| Formula | Space group | Theory | Result |
|---|---|---|---|
| TaTe2 | Fmm2 | r²SCAN+rVV10 | average Bader volume of Ta 16.1 Å³; average Bader volume of Te 33.9 Å³ |
| Pt2SbTe3 | P-3m1 | r²SCAN+rVV10 | average Bader volume of Pt 21.6 Å³; average Bader volume of Sb 24.6 Å³; average Bader volume of Te 26.3 Å³ |
| C11H12OS2 | #2 | r²SCAN+rVV10 | average Bader volume of C 10.4 Å³; average Bader volume of H 6.1 Å³; average Bader volume of O 16.5 Å³; average Bader volume of S 27.7 Å³ |
| La6Sb2AsSe3 | C2/m | r²SCAN+rVV10 | average Bader volume of La 23.8 Å³; average Bader volume of Sb 41.9 Å³; average Bader volume of As 36.1 Å³; average Bader volume of Se 34.6 Å³ |
| chalcopyrite magnesium silicon diphosphide | #122 | r2SCAN | average Bader volume of Mg 6.8 Å³; average Bader volume of Si 8.8 Å³; average Bader volume of P 33.9 Å³ |
| ZnIn9Bi2 | P4/mmm | r2SCAN | average Bader volume of Zn 19.7 Å³; average Bader volume of In 26.0 Å³; average Bader volume of Bi 34.1 Å³ |
| Ce2Ge3O9 | #2 | r²SCAN+U | average Bader volume of Ce 17.5 Å³; average Bader volume of Ge 6.9 Å³; average Bader volume of O 13.0 Å³ |
| Pt12In3Ge | #123 | r2SCAN | average Bader volume of Pt 17.1 Å³; average Bader volume of In 12.7 Å³; average Bader volume of Ge 11.9 Å³ |
| RbWSbO6 | #46 | r2SCAN | average Bader volume of Rb 28.8 Å³; average Bader volume of W 8.7 Å³; average Bader volume of Sb 8.7 Å³; average Bader volume of O 14.9 Å³ |
| Ag3TaTe4 | #215 | r²SCAN+rVV10 | average Bader volume of Ag 23.6 Å³; average Bader volume of Ta 17.6 Å³; average Bader volume of Te 42.0 Å³ |
| YCoGa2 | Pnma | r2SCAN | average Bader volume of Y 15.5 Å³; average Bader volume of Co 16.1 Å³; average Bader volume of Ga 18.4 Å³ |
| Mg7Rh2In2 | Immm | r2SCAN | average Bader volume of Mg 7.7 Å³; average Bader volume of Rh 43.1 Å³; average Bader volume of In 38.3 Å³ |
| Rb3Ta3O6(BO3)2 | #189 | r2SCAN | average Bader volume of Rb 21.7 Å³; average Bader volume of Ta 9.0 Å³; average Bader volume of B 1.8 Å³; average Bader volume of O 14.3 Å³ |
| Rb2KTlBr4 | P2/m | r²SCAN+rVV10 | average Bader volume of Rb 29.2 Å³; average Bader volume of K 22.4 Å³; average Bader volume of Tl 33.8 Å³; average Bader volume of Br 46.3 Å³ |
| CaSc4In5 | P4/mmm | r2SCAN | average Bader volume of Ca 15.3 Å³; average Bader volume of Sc 13.6 Å³; average Bader volume of In 33.0 Å³ |
| NaCu2SnF8 | #65 | r²SCAN+U | average Bader volume of Na 7.8 Å³; average Bader volume of Cu 11.1 Å³; average Bader volume of Sn 9.4 Å³; average Bader volume of F 14.9 Å³ |